a free-standing (001) film of 6 cation layers cut from tetragonal (P42/nmc) ZrO2, indexed on a 3.6 × 3.6 × 5.2 Å cell, with 2 HCl taken up on each face per 26 Å² cell / HSE06 on r2SCAN+rVV10 geometries (remark: not checked against measurements; the bare film is only metastable; sensitive to the arrangement of H) / IE shift vs. bare film (from bulk Ev, avg. of both faces): 1.13 eV
a free-standing (100) film of 6 cation layers cut from antipolar orthorhombic (Pbca) HfO2, indexed on a 10.0 × 5.2 × 5.0 Å cell, with 1 HF taken up on each face per 26 Å² cell / HSE06 on r2SCAN+rVV10 geometries (remark: not checked against measurements; the bare film is only metastable; sensitive to the arrangement of H) / IE shift vs. bare film (from bulk Ev, avg. of both faces): 0.49 eV